Crystal  Space group  Case  Functional  Remark  Result
CoAl  Pm-3m, No. 221  unsupported (110) film with a thickness of 2.4 nm, made, 12 atomic layers  r2SCAN on rescaled PBEsol geometries  -  N(E_F) 0.355 states/(eV atom)
Ag  Fm-3m  free-standing 0.71 nm thick (111) film, 3 atomic layers  PBEsol + non-self-consistent spin-orbit coupling on rescaled r2SCAN geometries  -  N(E_F) 0.292 states/(eV atom)
Ni2Si  Pnma, No. 62  unsupported (100) film with a thickness of 0.49 nm, made, 12 atomic layers, both faces Ni-terminated and cut 0.63 Å above the next Ni layer  r2SCAN  -  N(E_F) 0.749 states/(eV atom)
TaN  Fm-3m, No. 225  randomly distributed substitutional H on N sites, 2.9 per 100 lattice sites, or 6% of the N sites  LDA on PBEsol geometries  the perfect host distorts too  N(E_F) 0.31 states/(eV atom)
Rh  Fm-3m  free-standing 0.94 nm thick (110) film, 7 atomic layers  r2SCAN  magnetic here, unlike the bulk, perhaps spuriously; functionals differ widely on its moments; another spin state competes  N(E_F) 1.43 states/(eV atom)
RhSi  P2_13, No. 198  isolated [111] nanowire with a diameter of 0.64 nm, made, 20 atoms per repeat, as Rh10Si10  PBEsol on rescaled r2SCAN geometries  -  electronic DOS per atom at the Fermi energy (smearing applied, Fermi energy in the bandgap) 0.181 states/(eV atom)
PtAl  P2_13, No. 198  unsupported (110) film with a thickness of 1.72 nm, made, 30 atomic layers, both faces Al-terminated and cut 0.65 Å above the next Al/Pt layer  r2SCAN  -  N(E_F) 0.291 states/(eV atom)
MoSi2  I4/mmm, No. 139  unsupported (001) film with a thickness of 1.17 nm, made, 9 atomic layers, both faces Si-terminated and cut 1.29 Å above the next Mo layer  PBEsol + non-self-consistent spin-orbit coupling on rescaled r2SCAN geometries  -  N(E_F) 0.198 states/(eV atom)
Ru  P6_3/mmc, No. 194  isolated [0001] nanowire with a diameter of 0.49 nm, made, 6 atoms per repeat  RPBE on rescaled r2SCAN geometries  -  N(E_F) 0.999 states/(eV atom)
Mo  Im-3m, No. 229  randomly distributed O interstitials, 12.0 per 100 lattice sites  LDA on PBEsol geometries  -  N(E_F) 0.67 states/(eV atom)
NiSi  Pnma, No. 62  randomly distributed substitutional Ni on Si sites, 3.1 per 100 lattice sites, or 6% of the Si sites  PBEsol  a cell changed shape, which a film might not allow  N(E_F) 0.31 states/(eV atom)
W  Im-3m, No. 229  unsupported (110) film with a thickness of 0.22 nm, made, 1 atomic layer  RPBE on rescaled r2SCAN geometries  -  N(E_F) 1.85 states/(eV atom)
WC  P-6m2, No. 187  randomly distributed substitutional Si on W sites, 5.9 per 100 lattice sites, or 12% of the W sites  r2SCAN on PBEsol geometries  some light atoms bonded to each other  N(E_F) 0.21 states/(eV atom)
Cu  Fm-3m, No. 225  unsupported (111) film with a thickness of 2.27 nm, made, 11 atomic layers  r2SCAN  -  N(E_F) 0.295 states/(eV atom)
TiSi2 (amorphous)  -  melt-quenched  LDA on PBEsol geometries  a learned potential made the glass  electronic density of states at the Fermi energy 0.51 states/(eV atom); energy above the Fddd crystal 0.284 eV/atom
NiSi2  Fm-3m, No. 225  randomly distributed C interstitials, 12.1 per 100 lattice sites  r2SCAN on PBEsol geometries  the lattice partly rebuilt itself on relaxing; a cell changed shape, which a film might not allow  N(E_F) 0.23 states/(eV atom)
IrAl  Pm-3m, No. 221  isolated [110] nanowire with a diameter of 1.53 nm, made, 58 atoms per repeat, as Al29Ir29  r2SCAN  magnetic here, unlike the bulk, perhaps spuriously; functionals differ widely on its moments; its moments gain little, and may vanish with more k-points  N(E_F) 0.474 states/(eV atom)
RuAl  Pm-3m, No. 221  unsupported (111) film with a thickness of 1.12 nm, made, 13 atomic layers, both faces Al-terminated  PBEsol on rescaled r2SCAN geometries  -  N(E_F) 1.09 states/(eV atom)
WSi2  I4/mmm  free-standing 0.39 nm thick (001) film, 3 atomic layers, both faces Si-terminated and cut 1.29 Å above the next W layer  RPBE on rescaled r2SCAN geometries  a lower magnetic state may have been missed  N(E_F) 0.995 states/(eV atom)
Al  Fm-3m, No. 225  isolated [110] nanowire with a diameter of 1.98 nm, made, 55 atoms per repeat  RPBE on rescaled r2SCAN geometries  -  N(E_F) 0.490 states/(eV atom)
ScAl  Pm-3m, No. 221  random distribution of aluminum vacancies, 6.1 per 100 lattice sites, or 12% of the Al sites  PBEsol  -  N(E_F) 0.60 states/(eV atom)
Ta  Im-3m, No. 229  unsupported (110) film with a thickness of 1.4 nm, made, 6 atomic layers  PBEsol + non-self-consistent spin-orbit coupling on rescaled r2SCAN geometries  -  N(E_F) 1.29 states/(eV atom)
Al3Sc  Pm-3m, No. 221  unsupported (110) film with a thickness of 3.03 nm, made, 21 atomic layers, both faces Al-terminated  r2SCAN  -  N(E_F) 0.350 states/(eV atom)
RhAl  Pm-3m, No. 221  unsupported (110) film with a thickness of 1.05 nm, made, 5 atomic layers, with 8 O atoms/nm² adsorbed in an ordered layer on the top face  RPBE on rescaled r2SCAN geometries  -  DOS at E_F per conductor atom 0.380 states/(eV atom)
Al3Ti  I4/mmm, No. 139  randomly distributed substitutional Ti on Al sites, D022 structure, 12.0 per 100 lattice sites, or 16% of the Al sites  PBEsol  -  N(E_F) 0.74 states/(eV atom)
LiAl  Fd-3m, No. 227  random distribution of lithium vacancies, 6.2 per 100 lattice sites, or 12% of the Li sites  PBEsol  -  N(E_F) 0.14 states/(eV atom)
HfN  Fm-3m, No. 225  randomly distributed substitutional S on N sites, 12.0 per 100 lattice sites, or 24% of the N sites  r2SCAN on PBEsol geometries  -  N(E_F) 0.33 states/(eV atom)
TiN  Fm-3m, No. 225  randomly distributed substitutional C on N sites, 5.8 per 100 lattice sites, or 12% of the N sites  LDA on PBEsol geometries  -  N(E_F) 0.38 states/(eV atom)
CoSi2  Fm-3m, No. 225  unsupported (111) film with a thickness of 2.97 nm, made, 29 atomic layers, both faces Si-terminated and cut 1.53 Å above the next Si layer  PBEsol on rescaled r2SCAN geometries  -  N(E_F) 0.376 states/(eV atom)
PtSi  Pnma, No. 62  isolated [001] nanowire with a diameter of 0.76 nm, made, 18 atoms per repeat, as Pt9Si9  PBEsol + non-self-consistent spin-orbit coupling on rescaled r2SCAN geometries  partly reconstructed from the ideal cut  N(E_F) 0.249 states/(eV atom)
TaC  Fm-3m, No. 225  randomly distributed substitutional Ti on Ta sites, 12.0 per 100 lattice sites, or 24% of the Ta sites  LDA on PBEsol geometries  -  N(E_F) 0.28 states/(eV atom)
Mo3Si  Pm-3n  randomly placed Si vacancies, 12.0 per 100 lattice sites, or 48% of the Si sites  r2SCAN on PBEsol geometries  -  N(E_F) 0.65 states/(eV atom)